Simulation summary

scandium(III) selenide (Sc2Se3) (C2/c); r2SCAN (remark: without LO-TO splitting); top zone-centre optical mode: 311 cm-1
Li2MgCl4 (Cmmm); PBEsol; formation energy from the elements: -1.91 eV per atom
Ti5Fe (P4/mmm); PET-OMat-S (machine-learned potential); elastic modulus C44: 54.72 GPa; ν (Hill average): 0.318; longitudinal sound velocity vl (polycrystalline): 5.936 km s⁻¹; S-wave velocity of the polycrystalline material: 3.064 km s⁻¹; Debye temperature (elastic): 407.4 K
tin arsenide (SnAs) (P63/mmc), in the AlAs lattice; PBEsol; density of electronic states g(E) within roughly 0.2 eV on either side of the Fermi level: 0.280 states/eV per atom; average vF: 9.867 10⁵ m/s